DFT results

Formula  Case  Functional  Remark  Bond length d(Si-Si) [Å]  min. Si-Ge bond distance [Å]  Distance from Si to its farthest bonded Ge neighbor [Å]  Substrate–adsorbate bond distance d(Si–O) [Å]
(100)-oriented Si$_{0.5}$Ge$_{0.5}$ with a bare surface (tilted dimers, p(2×2) superstructure)  surface Si atom (bonded to Si and 2 Ge, and to O of the adsorbate; 0.6 Å below the adsorbate-free surface's top heavy atom) beside intact adsorbed O2, surface concentration Γ = 0.82 nm⁻²  r2SCAN+rVV10  one random arrangement of the alloy; at best metastable, as a reacted form is lower  2.36  2.36  2.41  1.71